First-principles data

r²SCAN gives BaMg$_{2}$AgSi (barium magnesium silver silicide) [I4mm] an atomic volume of 25.2 Å³ per atom. PBEsol predicts that the Ti-Co-Pd compound Ti$_{4}$CoPd [P4/mmm] has an atomic volume of 14.7 Å³ per atom. r²SCAN predicts that RhPt2Zn3 [P4/mmm] has an atomic volume of 13.8 Å³ per atom. r²SCAN predicts that the Ru-Ir compound RuIr$_{3}$ [P6$_{3}$/mmc] has an atomic volume of 14.0 Å³ per atom. MACE-MPA-0 (machine-learned potential) predicts that the Au-Ag-Zn compound Au$_{3}$Ag$_{2}$Zn$_{2}$ [C2/m] has an atomic volume of 17.1 Å³ per atom. PBEsol predicts that Sr$_{3}$In$_{3}$SnGe$_{2}$H$_{3}$ [R3] has an atomic volume of 21.9 Å³ per atom. r2SCAN+D3(BJ) gives NbPtS$_{3}$Se [Pm] an atomic volume of 19.4 Å³ per atom. PBEsol predicts that Ti$_{8}$Si$_{2}$C$_{3}$N [Cm] has an atomic volume of 12.3 Å³ per atom.